Formula & Symmetry & Case & Method & Remark & Result & experiment \\
\hline
AgInGeTe$_{4}$ & I$\bar{4}$, tetragonal & V$_{Ge}$ & HSE06 & further charges may be stable & (2+/0) CTL above the VBM 0.54 eV; (2+/0) CTL below the CBM 0.81 eV; (0/-) CTL above the VBM 0.85 eV; (0/-) CTL below the CBM 0.50 eV; (-/2-) CTL above the VBM 0.94 eV; (-/2-) CTL below the CBM 0.40 eV & - \\
GaN & - & nearest-neighbor Sc$_{Ga}$–Ga$_{i}$ pair & r2SCAN & Sc_Ga–Ga_i(+1) has rearranged away from the named sites; the host may rearrange around Sc_Ga–Ga_i(-1) & (+/-) CTL above the VBM 2.38 eV & - \\
GaP & - & Ni$_{Ga}$ & HSE06 & - & (0/-) CTL above the VBM 0.48 eV; (0/-) CTL below the CBM 1.79 eV; (-/2-) CTL above the VBM 1.72 eV; (-/2-) CTL below the CBM 0.54 eV & GaP (F-43m): defect level above the valence band = 0.5 eV (for Ni, single acceptor (0/-)), defect level below the conduction band = 0.82 eV (for Ni, acceptor, one of two levels), defect level above the valence band = 1.55 eV (for Ni, double acceptor (2-/-), substitutional on cation site), defect level below the conduction band = 0.82 eV (for Ni, second acceptor, substitutional, DLTS and transient capacitance) \\
zircon-type HfSiO$_{4}$ & - & F$_{O}$ & r2SCAN with HSE06 band edges & - & (+/-) CTL above the VBM 5.39 eV; (+/-) CTL below the CBM 1.85 eV & - \\